First-principles data

| Crystal | Case | Functional | Remark | Arrhenius activation energy of molecular desorption (400 °C) [eV] | Log10 of the prefactor of molecular desorption in s⁻¹ (400 °C) | Log10 of the rate constant of molecular desorption in s⁻¹ (250 °C) | Log10 of the rate constant of molecular desorption in s⁻¹ (400 °C) |
|---|---|---|---|---|---|---|---|
| amorphous SiO2 with 4.1 OH per nm² | MoCl5 adsorbed on a full inhibitor layer of dichlorodimethylsilane (bound by SiMe2Cl2 + H* → SiC2H6Cl* + HCl; 2.8 per nm²), less one molecule per cell,, 1.45 nm² cell | transition-state theory on r²SCAN+rVV10 | not checked against measurements; one patch of a glass that a learned potential made; the slab has a lower form; with estimated vibrations | 0.52 | 16.5 | 11.5 | 12.6 |